Simulation summary

formula, space group, system, method, result, lab value
Mn₄CoCu₇Al₄, P-43m, -, PBEsol, average DOS within approximately ±0.4 eV of the Fermi level 0.460 states/eV per atom; spin polarisation of the electronic states near the Fermi level -22.84 %; largest local magnetic moment (spin contribution) 3.205 μ_B, -
Ir₂SbAsS₂, P2₁, sheared by +4.5% between the [100] and [010] axes, HSE06, computed VBM–CBM gap 2.03 eV, -
Pt₂NiPdSe₈, P-1, fixed Pt₂NiPdS₈ cell, HSE06, computed VBM–CBM gap 0.00 eV, -
MgHfN₂, P3m1, -, HSE06, single-crystal elastic constant C33 379.2 GPa; single-crystal elastic constant C44 34.76 GPa; Poisson's ratio (Voigt–Reuss–Hill average) 0.318; longitudinal wave speed c_L in a polycrystal 6.096 km s⁻¹; polycrystalline shear wave velocity 3.150 km s⁻¹; θ_D from the mean sound velocity 453.5 K, -
LaIrCu, Imma, -, PBEsol, computed VBM–CBM gap 0.00 eV, -
Sr₆TaO₈, Fm-3m, biaxially strained by -2% in the (001) plane, r2SCAN, "average DOS within approximately ±0.4 eV of the Fermi level 0.309 states/eV per atom; total energy per atom referenced to zero strain 8.287 meV atom⁻¹; average in-plane normal stress (+ tensile, − compressive) -3.614 GPa", -
InGa6Sb5As2, R3m, +3% biaxial strain in the (0001) plane, PBEsol, atomic volume 28.9 A^3/atom, -
YInIr₂O₇, Imma, -, PBEsol, θ_D from the mean sound velocity 473.5 K, -
CsAuHgS₂, Cmme, -, PBEsol, bulk modulus B_0 19 GPa, -
A15 V₃Pd, Pm-3n, sheared by +3.6% between the [110] and [001] axes, HSE06, computed VBM–CBM gap 0.00 eV, "unstrained V3Pd (A15, Pm-3n): band gap = 0 eV (a metal, no gap)"
NbW₃Se₆Te₂, P-6m2, -, r2SCAN+rVV10, average DOS within approximately ±0.4 eV of the Fermi level 0.252 states/eV per atom, -
Nb2PtPd3, Pmm2, +0.75% biaxial strain in the (100) plane, PET-OMAD-S (machine-learned potential), "total energy per atom referenced to zero strain 1.836 meV atom⁻¹; average in-plane normal stress (+ tensile, − compressive) 2.548 GPa", -